First-principles data

At the DFT (PBEsol) level, orthorhombic MgPb$_{2}$S$_{2}$Se (Imm2) (-1.5% (001) biaxial strain) (remark: doubtful) shows a directional harmonic mean hole mass ⟨1/m$_{h}$*⟩⁻¹ of 0.283 m0.

According to DFT (PBE), monoclinic ordered Hf$_{0.5}$Ti$_{0.5}$O$_{2}$ (P2$_{1}$/m) (+2.4% (010) biaxial strain) has a ΔE vs. the undeformed cell of 9.341 meV atom⁻¹ and a direction-averaged in-plane stress σ$_{ip}$ (positive for tension) of 5.338 GPa.

According to DFT (PBE), rhombohedral PbSi$_{5}$N$_{8}$ (R$\bar{3}$m) (cell parameters taken from GeSi$_{5}$N$_{8}$) has a Voigt–Reuss–Hill shear modulus of 216.5 GPa, a Hill-averaged Young's modulus of 541.4 GPa, an elastic stiffness coefficient c$_{11}$ of 651.5 GPa, an elastic stiffness coefficient c$_{12}$ of 198.9 GPa and an elastic stiffness coefficient c$_{13}$ of 203.9 GPa.

According to DFT-LDA, Al2PAs (Pmn21) (remark: doubtful) has an effective mass of electrons of 0.31 m0.

According to DFT (PBE), Sc7InN8 (R-3m) (remark: doubtful: the gap is so narrow that the bands may be inverted) has a directional harmonic mean hole mass ⟨1/m$_{h}$*⟩⁻¹ of 0.388 m0.

At the DFT (PBEsol) level, trigonal AuGaBi$_{2}$ (P3m1) (remark: doubtful: it includes the strain energy of another functional's geometry) shows a ΔH$_{f}$ of 0.31 eV atom⁻¹.

According to DFT-LDA, cubic ordered Zn$_{0.25}$Cd$_{0.75}$O (Pm$\bar{3}$m) has a N(E$_{F}$) of 0.064 states/eV per atom.

At the DFT (PBE) level, rhombohedral Zr$_{2}$Nb$_{2}$MoC$_{5}$ (R$\bar{3}$m) shows a cell volume per atom of 11.7 A^3/atom.

According to EAM (force field), orthorhombic FeCoNi (Amm2) (+1.5% (001) biaxial strain) has a ΔE vs. the undeformed cell of 3.400 meV atom⁻¹ and a direction-averaged in-plane stress σ$_{ip}$ (positive for tension) of 3.162 GPa.

At the DFT (PBE) level, monoclinic Zr$_{3}$Ti$_{3}$CrN$_{7}$ (Cm) shows a ΔH$_{f}$ of -1.50 eV atom⁻¹.

At the r²SCAN+rVV10 level, NaMg2As2 (R-3m) shows a density of states N(E) averaged over approximately E$_{F}$ ± 0.2 eV of 0.296 states/eV per atom.

According to HSE06 hybrid DFT, stannite Cu2CdSnSe4 (I-42m) has a calculated minimum direct band gap of 0.625 eV. In experiments on it, the band gap is 0.9 eV (stannite, 298 K).

According to DFT (PBEsol), rock-salt vanadium carbide (remark: without LO-TO splitting) has a highest optical phonon frequency at Γ of 569 1/cm.

At the DFT (PBEsol) level, delta-ZrH2 (Fm-3m) (remark: doubtful: the cell is unstable against strain in DFT) shows an elastic stiffness coefficient c$_{11}$ of 93.13 GPa, an elastic stiffness coefficient c$_{12}$ of 167.9 GPa and an elastic stiffness coefficient c$_{44}$ of -34.30 GPa.

According to DFT (PBEsol), rhombohedral InZnAlO$_{4}$ (R3m) has a mass per unit volume of 5.450 g/cm3, a mean distance to the closest neighbouring atom of 1.971 Å, a unit cell dimension a of 3.279 Å and a ⟨d$_{NN}$⟩ (In site, 3-fold coordination) of 1.954 Å.

According to DFT-LDA, hexagonal Ca$_{2}$AgAuP$_{2}$ (P$\bar{6}$m2) (cell parameters taken from Sr$_{2}$AgAuP$_{2}$) (remark: doubtful) has a density of states N(E) averaged over approximately E$_{F}$ ± 0.2 eV of 0.072 states/eV per atom.

At the RPBE level, cubic indium phosphide (F$\bar{4}$3m) shows a ΔH$_{f}$ of -0.27 eV atom⁻¹. Measurements on it find a formation enthalpy of -88.7 kJ/mol, or -0.46 eV/atom (298 K).

At the PBEsol+SOC level, TaSiGe2 (R3m) shows a density of states N(E) averaged over approximately E$_{F}$ ± 0.2 eV of 0.655 states/eV per atom and an average Fermi velocity of 2.784 10⁵ m/s.

According to r2SCAN meta-GGA, trigonal KMgNiO$_{6}$I (P312) (+3.6% (0001) biaxial strain) has a highest spin magnetic moment among all atomic sites of 1.663 Bohr magnetons and a direction-averaged in-plane stress σ$_{ip}$ (positive for tension) of 8.359 GPa.

At the PET-OMat-S (machine-learned potential) level, orthorhombic Pb$_{3}$WO$_{5}$BrCl (Cmcm) (-2% (010) biaxial strain) shows a cell volume per atom of 19.7 A^3/atom.

According to r2SCAN meta-GGA, hexagonal WAl$_{5}$ (P6$_{3}$22) (+0.8% axial strain in the [0001] direction) has a density of states N(E) averaged over approximately E$_{F}$ ± 0.4 eV of 0.170 states/eV per atom, a ΔE vs. the undeformed cell of 0.915 meV atom⁻¹ and a uniaxial normal stress (compression negative) of 2.269 GPa.

According to vdW-DF-cx, rhombohedral LiBiSe$_{2}$ (R$\bar{3}$m) has a cell volume per atom of 24.1 A^3/atom.

According to r2SCAN meta-GGA, monoclinic WPt$_{3}$Si$_{4}$ (Pm) has a cell volume per atom of 15.0 A^3/atom.

At the MACE-MPA-0 (machine-learned potential) level, tetragonal NbZrGe$_{2}$O$_{8}$ (I$\bar{4}$m2) shows a ΔH$_{f}$ of -2.42 eV atom⁻¹.

At the DFT (PBEsol) level, cubic perovskite cesium cadmium fluoride (Pm$\bar{3}$m) (remark: doubtful) shows a directional harmonic mean hole mass ⟨1/m$_{h}$*⟩⁻¹ of 1.020 m0.

At the MACE-MPA-0 (machine-learned potential) level, trigonal CuZnO$_{2}$ (P3m1) shows a bulk modulus B$_{0}$ of 126 GPa.

According to PET-OMat-S+D3(BJ) (machine-learned potential), GeS2 (I-42d) (remark: doubtful: it relaxed to a cell whose proportions differ from the given one's by over 8%) has a softest optical mode frequency at q = 0 (negative if unstable) of 98.75 1/cm.

According to r2SCAN meta-GGA, monoclinic VMo$_{3}$Te$_{2}$S$_{6}$ (Pm) (+0.8% axial strain in the [100] direction) has a density of states N(E) averaged over approximately E$_{F}$ ± 0.4 eV of 0.348 states/eV per atom.

At the TPSS level, trigonal AuSbSe$_{2}$ (P3m1) (remark: doubtful: it includes the strain energy of another functional's geometry) shows a ΔH$_{f}$ of 0.10 eV atom⁻¹.

At the r²SCAN+rVV10 level, cubic Ni$_{3}$Fe (Fm$\bar{3}$m) shows an average Fermi velocity of 2.427 10⁵ m/s and a highest spin magnetic moment among all atomic sites of 3.148 Bohr magnetons. In experiments on Ni3Fe (Cu3Au type, Pm-3m), the ordered moment is 2.97 μB (for Fe, ordered, neutron diffraction).

According to AM05, hexagonal K$_{6}$ZnTe$_{4}$ (P6$_{3}$mc) (+2% biaxial strain parallel to (0001), zero out-of-plane strain) has a calculated VBM–CBM gap of 1.72 eV.

According to LAK, In3Al3PAs5 (P3m1) has a calculated VBM–CBM gap of 1.39 eV.